- ordered CuIn0.5Ga0.5Te2 (I-4, no. 82), (001) surface plane, outermost layer half a plane of CuIn, subsurface 2 Te, from the bulk band edges: HSE06 VBM depth below vacuum 4.8 eV
- ordered In0.5Al0.5N (Pna2_1, no. 33), (010) surface plane, outermost layer N, subsurface InAl, from the bulk band edges: r2SCAN VBM depth below vacuum 5.9 eV
- CsSbF4 (Pbam), (010) surface, ending in 2 F over half a plane of Sb and 2 F, from the bulk band edges: r2SCAN VBM depth below vacuum 7.2 eV
- PdGeF6 (R-3, no. 148), (10-11) surface plane, outermost layer half a plane of Pd, subsurface F, from the bulk band edges: HSE06 VBM depth below vacuum 10.6 eV
- ordered CuGaTe1.5S0.5 (C2, no. 5), (11-1) surface plane, outermost layer GaTe, subsurface Te, from the bulk band edges: r2SCAN+rVV10 VBM depth below vacuum 4.9 eV
- Sr2GaAsSe5 (Cmc2_1, no. 36), (100) surface plane, outermost layer Sr2GaAsSe5, subsurface Sr2GaAsSe5, from the bulk band edges: HSE06 VBM depth below vacuum 4.9 eV
- gallium molybdenum oxide (GaMoO4) (I4_1md, no. 109), (100) surface plane, outermost layer O, subsurface GaMoO2, from the bulk band edges: r2SCAN+U VBM depth below vacuum 6.9 eV
- strontium ruthenium oxide (Sr2Ru3O8) (C2/m, no. 12), (100) surface plane, outermost layer Sr, subsurface 4 O, from the bulk band edges: r2SCAN (remark: The ionisation energy lies outside the usual range, so it may be wrong) VBM depth below vacuum 1.8 eV
- Cu3Sn(PO4)4 (Pm, no. 6), (100) surface plane, outermost layer 3 O, subsurface O, from the bulk band edges: HSE06 VBM depth below vacuum 8.7 eV
- lithium magnesium ruthenium hydride (LiMg2RuH7) (P6_3/mmc, no. 194), (10-10) surface plane, outermost layer Mg2H3, subsurface 4 H, from the bulk band edges: HSE06 VBM depth below vacuum 6.0 eV
- chalcopyrite silver gallium sulfide (I-42d, no. 122), (110) surface plane, outermost layer S, subsurface AgGa, from the bulk band edges: HSE06 VBM depth below vacuum 6.5 eV
- niobium tetrafluoride (I4/mmm, no. 139), (001) surface plane, outermost layer F, subsurface NbF2, from the bulk band edges: r2SCAN+rVV10 VBM depth below vacuum 6.2 eV
- cadmium beryllium sulfide (CdBeS2) (I-42d, no. 122), (102) surface plane, outermost layer S, subsurface Cd2Be2S2, from the bulk band edges: r2SCAN VBM depth below vacuum 6.5 eV
- Bi2GeS4 (Pnma, no. 62), (001) surface plane, outermost layer 2 S, subsurface Ge, from the bulk band edges: r2SCAN+rVV10 VBM depth below vacuum 6.2 eV
- Ba4Si3Br2 (P2_1/c, no. 14), (10-1) surface plane, outermost layer Ba, subsurface Ba and Br, from the bulk band edges: HSE06 VBM depth below vacuum 2.0 eV
- CdGeN2 (I-42d), (101) surface, ending in half a plane of N over Cd, from the bulk band edges: r2SCAN VBM depth below vacuum 5.2 eV
- thallium thulium sulfide (TlTmS2) (R-3m, no. 166), (10-14) surface plane, outermost layer S, subsurface TlTm, from the bulk band edges: HSE06 (remark: 4f levels left out) VBM depth below vacuum 4.5 eV
- SrCuSF (P4/nmm, no. 129), (100) surface plane, outermost layer SrCuSF, subsurface SrCuSF, from the bulk band edges: r2SCAN VBM depth below vacuum 3.5 eV
- Ni4TiGeO8 (F-43m, no. 216), (311) surface plane, outermost layer half a plane of Ni, subsurface 4 O and Ge, from the bulk band edges: r2SCAN+U VBM depth below vacuum 6.7 eV
- neodymium copper tungsten oxide (NdCuW2O8) (P-1, no. 2), (-111) surface plane, outermost layer O, subsurface O, from the bulk band edges: HSE06 (remark: 4f levels left out) VBM depth below vacuum 6.6 eV
- YSc3(BO3)4 (R32), (11-23) surface, ending in O over half a plane of B, Y, O (out of 3 O), O, O, half a plane of Sc, B, O, 2 O, half a plane of O and Sc, from the bulk band edges: r2SCAN VBM depth below vacuum 7.1 eV
- gadolinium scandium oxide (Gd3ScO6) (R-3, no. 148), (21-34) surface plane, outermost layer GdO, subsurface GdO and O, from the bulk band edges: r2SCAN VBM depth below vacuum 5.2 eV
- SrBiS2F (P4/nmm, no. 129), (112) surface plane, outermost layer SrS, subsurface Bi, from the bulk band edges: r2SCAN+rVV10 VBM depth below vacuum 4.8 eV
- Na2O2 (P-62m), (10-10) surface, ending in Na over 2 O, Na and Na2O2, from the bulk band edges: r2SCAN VBM depth below vacuum 3.8 eV
- half-Heusler TiCoSb (F-43m), (111) surface, ending in Ti over Co, from the bulk band edges: HSE06 VBM depth below vacuum 4.3 eV
- sodium disilicate (P2_1/c, no. 14), (001) surface plane, outermost layer Na, subsurface NaO, from the bulk band edges: r2SCAN VBM depth below vacuum 5.3 eV
- ordered Sr0.5Ca0.5CuAs (P-3m1, no. 164), (10-12) surface plane, outermost layer As, subsurface Cu, from the bulk band edges: HSE06 VBM depth below vacuum 3.2 eV
- Rb2SiAs2 (Ibam, no. 72), (130) surface plane, outermost layer Rb, subsurface As and As, from the bulk band edges: HSE06 VBM depth below vacuum 2.2 eV
- indium monoxide (I4/mmm, no. 139), (101) surface plane, outermost layer O, subsurface In, from the bulk band edges: HSE06 VBM depth below vacuum 5.5 eV
- fergusonite neodymium niobate, (110) surface plane, outermost layer NdO, subsurface O, from the bulk band edges: HSE06 (remark: 4f levels left out) VBM depth below vacuum 6.0 eV
- ZnBeGe2N4 (I-4, no. 82), (110) surface plane, outermost layer N, subsurface BeGe, from the bulk band edges: r2SCAN VBM depth below vacuum 6.6 eV
- BaDy2S4 (Pnma), (001) surface, ending in S over BaS, from the bulk band edges: r2SCAN+rVV10 (remark: 4f levels left out) VBM depth below vacuum 5.8 eV